PET-OMat-S+D3(BJ) (machine-learned potential) gives Y2ScAlN4 (space group R3m) a ΔHf of -1.7 eV per atom.
r2SCAN+D3(BJ) predicts that PtSeTe (space group P3m1) (under uniaxial strain of +1% in the [11̄00] direction) has a mean atomic volume of 22 Å^3/atom.